Computed values

With DFT (r2SCAN), we obtain for the (100) surface of SrRu₂B₂ (No. 70) a work function of 3.20 eV.
Calculations on the (221) surface of Gd3InSi (Cmmm) with DFT (r2SCAN) yield a work function of 3.57 eV.
Calculations on the (001) surface of MoSi2-type Zr₂Pd with r2SCAN+rVV10 yield a work function of 4.37 eV.
Calculations on the (101) surface of Cr₅Si₃ (No. 140) (no spin) with DFT (r2SCAN) yield a work function of 4.57 eV.
Calculations on the (010) surface of CuCrTeO₆ (No. 34) with r2SCAN+U yield a work function of 6.74 eV.
Calculations on the (101) surface of Sn₅Se₇ (No. 12) with r2SCAN+rVV10 yield a work function of 4.99 eV.
With DFT (r2SCAN), we obtain for the (210) surface of TiTa₂B₂ (No. 127) a work function of 4.41 eV.
Calculations on the (110) surface of Nb₃W (No. 225) with DFT (r2SCAN) yield a work function of 4.59 eV.
With DFT (r2SCAN), we obtain for the (32-51) surface of Li12Cd6In (R-3) a work function of 3.73 eV.
Calculations on the (213) surface of V3Mn2Ru (P4/mmm) with DFT (r2SCAN) yield a work function of 3.95 eV.
With DFT (r2SCAN), we obtain for the (110) surface of HfNb2Mo (Fm-3m) a work function of 4.36 eV.
With r2SCAN+rVV10, we obtain for the (151) surface of LaGeBi (Cmcm) a work function of 4.04 eV.
Calculations on the (101̄) surface of TiMo₂C₂ (No. 15) with r2SCAN+rVV10 yield a work function of 4.28 eV.
With r2SCAN+rVV10, we obtain for the (101) surface of Nd₂SiS (No. 63) a work function of 2.85 eV.
Calculations on the (111) surface of La₃Si (No. 86) with DFT (PBEsol) yield a work function of 2.88 eV.
With DFT (r2SCAN), we obtain for the (303̄1) surface of SrPd₃Zn₂ (No. 191) a work function of 3.66 eV.
With r2SCAN+rVV10, we obtain for the (331) surface of Er₂CuAl (No. 225) a work function of 3.50 eV.
With DFT (r2SCAN), we obtain for the (012) surface of TiMoN₂ (No. 59) a work function of 4.40 eV.
With DFT (r2SCAN), we obtain for the (0001) surface of V₄InGaC₂ (No. 187) a work function of 4.42 eV.
With DFT (r2SCAN), we obtain for the (101) surface of Fe2Pt3Al (P4/mmm) a work function of 4.72 eV.
Calculations on the (010) surface of Cu₂SnTe₃ (No. 9) with r2SCAN+rVV10 yield a work function of 5.16 eV.
Calculations on the (0001) surface of RaAg (No. 194) with r2SCAN+rVV10 yield a work function of 2.49 eV.
Calculations on the (11-20) surface of Hf3Rh4 (R-3) with DFT (r2SCAN) yield a work function of 4.05 eV.
Calculations on the (001) surface of CaNiSi (P4/nmm) (no spin) with DFT (r2SCAN) yield a work function of 2.21 eV.
With DFT (r2SCAN), we obtain for the (001) surface of Cr2Mn3Ga (P4/mmm) a work function of 4.44 eV.
Calculations on the (310) surface of Ti₃Al₇ (No. 12) with DFT (r2SCAN) yield a work function of 4.20 eV.
Calculations on the (001) surface of Pd3Au13 (C2/m) with DFT (r2SCAN) yield a work function of 5.02 eV.
Calculations on the (511̄) surface of Cu₈Au₂Si (No. 12) with DFT (r2SCAN) yield a work function of 4.94 eV.
Calculations on the (110) surface of Y3Ni19B10 (C2/m) (no spin) with DFT (r2SCAN) yield a work function of 3.86 eV.
Calculations on the (201) surface of Nb5In (C2/m) with DFT (r2SCAN) yield a work function of 3.55 eV.
With r2SCAN+rVV10, we obtain for the (131) surface of Y₆GaTe₂S₃ (No. 12) a work function of 2.96 eV.
With r2SCAN+rVV10, we obtain for the (011̄5) surface of KV₂Te₃ (No. 166) a work function of 3.74 eV.